Task: estimate the DFT (r2SCAN) result for a defect pair of a substitutional Al impurity at the Si site and the C self-interstitial in 4H-silicon carbide (minimum-energy configuration at every charge state) (remark: not checked against measurements).
Answer: charge-state -1 relaxation volume, Fermi level pinned to the valence band edge 14.4 Å3, relaxation volume of the defect with charge -1, electron chemical potential at the CBM 14.0 Å3, change in formation energy per unit tensile biaxial strain in the (001) plane for charge state -1 with the Fermi level at the valence band maximum -389 meV/%, strain derivative of the defect formation energy for uniaxial stress along [100] (tensile strain positive), charge state -1, E_F at the VBM, minimum over defect orientations -259 meV/% and upper limit over orientations of the formation energy vs. tensile strain slope, uniaxial stress along [100], charge -1, Fermi energy at the valence band edge -104 meV/%

Task: estimate the DD-r2SCAN result for a defect pair of a substitutional C impurity at the O site and a substitutional Y impurity at the Zr site in ordered Hf0.5Zr0.5O2 in Pc, #7 (ordered alloy, ground-state structure in each charge state) (remark: not checked against measurements).
Answer: charge-state -1 relaxation volume, Fermi level pinned to the valence band edge 10.3 Å3, relaxation volume of the defect with charge -1, electron chemical potential at the CBM 8.1 Å3, change in formation energy per unit tensile biaxial strain in the (001) plane for charge state -1 with the Fermi level at the valence band maximum -89 meV/% and formation energy strain slope, uniaxial tension ∥ [100], q = -1, E_F − E_VBM = 0 -60 meV/%